Calculated properties

[HSE06-D3(BJ)//r2SCAN+rVV10] pristine (110) facet of AlAs, reaction InCH3(g) → InCH3* (adsorption of a growth species), slab area 1.36 nm² per cell (remark: its k-points omit Γ, so the gap may be too wide): computed Eg,slab before adsorption, surface states included = 2.20 eV, slab HOMO before adsorption w.r.t. the vacuum level = -6.00 eV, LUMO of the slab before adsorption vs. vacuum = -3.80 eV, computed slab band gap with the molecule adsorbed = 2.17 eV, E_HOMO of the slab after adsorption, referenced to the vacuum level = -5.66 eV, LUMO of the slab with the adsorbed molecule vs. vacuum = -3.49 eV
[HSE06-D3(BJ)//r2SCAN+rVV10] hydroxylated α-Al2O3(1-102) (4.1 nm⁻² terminal OH, 4.1 nm⁻² bridging OH), etch step *Al + *OH + HCl(g) + H2O(g) → *Al-Cl + H2O(g) + H2O(g) (HCl turning OH into H2O, with H2O as the proton's relay), supercell cross-section 1.22 nm² (remark: the path is probably at a poor site): computed thin-slab band gap including surface states after the reaction step and removal of any gaseous product = 5.85 eV, top of the slab's occupied states relative to vacuum at the end of the step, with any evolved gas removed = -7.55 eV, position of the slab's lowest empty electronic level after the step and loss of any gaseous product (vacuum level set to zero) = -1.70 eV
[HSE06-D3(BJ)//r2SCAN+rVV10] H-terminated Si(001)-(2×1), neutral Ga atom on Si's site, slab area 2.36 nm² per cell (remark: its electronic state is in doubt; its k-points omit Γ, so the gap may be too wide): computed Eg,slab (surface states included), Ga in the outermost atomic layer = 0.31 eV, slab HOMO vs. E_vac with gallium in the top atomic layer = -5.40 eV, LUS of the slab with Ga in the top atomic layer vs. E_vac = -5.09 eV, computed gap of the thin slab with its surface states (with Ga in the third atomic layer (between the dimer rows)) = 0.15 eV, highest occupied level of the slab (with Ga in the third atomic layer (between the dimer rows), relative to vacuum) = -5.33 eV, lowest unoccupied level of the slab (with Ga in the third atomic layer (between the dimer rows), relative to vacuum) = -5.17 eV
[HSE06-D3(BJ)//r2SCAN+rVV10] F/Si0.5Ge0.5(100)-(2×1) at a coverage of one F on each dimer atom, etch step H(g) → H (on the site's neighbour Ge), with the surface's Ge-Ge parted (the first reaction of H• near the Ge-Ge back bond of (*Ge)(*Si)(*SiF)GeF), near the site: one Ge that starts bonded to Si at 2.37, Ge at 2.43, Ge at 2.45 and Ge at 2.45 Å, 1.22 nm² cell (remark: its k-points omit Γ, so the gap may be too wide; one random arrangement of the alloy): computed band gap of the thin slab before the reaction step, including surface states = 1.83 eV, highest occupied orbital energy of the initial slab on the absolute vacuum scale = -7.37 eV, pre-reaction lowest unoccupied energy level of the slab with respect to vacuum = -5.54 eV, computed post-reaction thin-slab bandgap (products adsorbed, surface states included) = 0.94 eV
[HSE06-D3(BJ)//r2SCAN+rVV10] α-cristobalite SiO2(101) at a hydroxyl coverage of 4.9 nm⁻² (one OH per silanol Si), reaction O-SiMe2(NMe2)* + O → O-SiOMe(NMe2)* + Me (ligand's substitution by a radical; following O-H* + SiMe2(NMe2)2 → O-SiMe2(NMe2)* + HNMe2; the grafted Si is bonded to one O of the surface), slab area 1.63 nm² per cell: computed thin-slab band gap including surface states before the reaction = 5.95 eV, top of the slab's occupied states referenced to vacuum before the step = -6.82 eV, lowest unoccupied energy level of the starting slab with respect to vacuum = -0.87 eV, computed thin-slab band gap including surface states after the reaction and removal of any gaseous product = 2.77 eV, top of the slab's occupied states referenced to vacuum after the step once any gaseous product has left = -7.64 eV, slab ε_LUMO referenced to the vacuum level (after the step, any evolved gas removed) = -4.87 eV
[HSE06-D3(BJ)//r2SCAN+rVV10] slab of Si(110) whose top-layer atoms are each capped with one H, etch step I2(g) → I (on the site's neighbour I) + I (on the site's neighbour Si), with the surface's Si-Si (the named bond) parted (the first reaction of I2 near the Si-Si chain bond of (*Si)(*SiH)SiI2; once the site has reacted with 1 HI), supercell cross-section 1.25 nm² (remark: its k-points omit Γ, so the gap may be too wide): computed band gap of the thin slab before the reaction step, including surface states = 2.22 eV, highest occupied orbital energy of the initial slab on the absolute vacuum scale = -5.85 eV, pre-reaction lowest unoccupied energy level of the slab with respect to vacuum = -3.63 eV, computed energy gap Eg of the thin slab with its surface states at the transition state = 1.71 eV, computed post-reaction thin-slab bandgap (products adsorbed, surface states included) = 1.59 eV
[r2SCAN+rVV10] fluorinated anatase TiO2(101), with 5.2 terminal F and 5.2 bridging F per nm², etch step *TiF2 + HCl(g) → *TiF2-Cl + H (on 1 O) (HCl splitting its H-Cl bond), 1.16 nm² cell: computed band gap of the thin slab before the reaction step, including surface states = 2.93 eV, computed energy gap Eg of the thin slab with its surface states at the transition state = 1.95 eV, computed post-reaction thin-slab bandgap (products adsorbed, surface states included) = 1.91 eV